Simulation summary

molybdenum monocarbide (No. 187), Mg impurity, element-rich limits at μ<sub>i</sub> = μ<sub>i</sub>(pure element) or where a vacancy formation energy reaches zero, other compounds neglected by r²SCAN (remark: this method missed its lab check) => equilibrium activation energy of diffusion by Mo vacancies, from its most stable site (Mo-rich) 8.39 eV, equilibrium activation energy of diffusion by Mo vacancies, from its most stable site (C-rich) 7.96 eV
Mo3Al (Pm-3n), dissolved Sc, rich limits set by the pure elements or spontaneous vacancies, ignoring other compounds by RPBE on r2SCAN geometries (remark: the same calculation in r2SCAN missed its lab check; this route is in doubt) => equilibrium activation energy of diffusion by Mo vacancies, from its most stable site (Mo-rich) 6.02 eV, equilibrium activation energy of diffusion by Mo vacancies, from its most stable site (Al-rich) 5.72 eV
molybdenum hemicarbide (No. 60), Au impurity, element-rich limits at μ<sub>i</sub> = μ<sub>i</sub>(pure element) or where a vacancy formation energy reaches zero, other compounds neglected by r²SCAN (remark: this method missed its lab check) => equilibrium activation energy of diffusion by Mo vacancies, from its most stable site (Mo-rich) 4.85 eV, equilibrium activation energy of diffusion by Mo vacancies, from its most stable site (C-rich) 4.60 eV
molybdenum monophosphide (No. 187), Ti impurity, element-rich limits at μ<sub>i</sub> = μ<sub>i</sub>(pure element) or where a vacancy formation energy reaches zero, other compounds neglected by RPBE on r2SCAN geometries (remark: the same calculation in r2SCAN missed its lab check; this route is in doubt) => equilibrium activation energy of diffusion by Mo vacancies, from its most stable site (Mo-rich) 5.90 eV, equilibrium activation energy of diffusion by Mo vacancies, from its most stable site (P-rich) 4.64 eV